Simulation summary

tetragonal Ni$_5$InSi (P4/mmm) by r2SCAN => density of states at the Fermi level 0.70 per eV per atom
hexagonal Pt$_2$Sn$_3$ (P6$_3$/mmc) by r2SCAN => density of states at the Fermi level 0.30 per eV per atom
tetragonal Bi$_2$FeO$_6$ (P4$_2$/mnm) by r²SCAN+U => density of states at the Fermi level 0.20 per eV per atom
tetragonal ZrCuGaGe (P4/nmm) by r2SCAN => density of states at the Fermi level 0.49 per eV per atom